First-principles data

According to r2SCAN meta-GGA, Ge3SnC4 in Pm has an electronic DOS in a window of about ±0.2 eV centered on the Fermi energy of 0.229 states/eV per atom. At the optB86b-vdW level, LiMgPdSn-type CrFeCoGa (remark: doubtful) shows an electronic DOS in a window of about ±0.2 eV centered on the Fermi energy of 0.483 states/eV per atom, an average vF of 1.829 10⁵ m/s, a spin polarisation in the vicinity of the Fermi level of 15.40 % and a maximum local spin moment of 2.462 μ_B.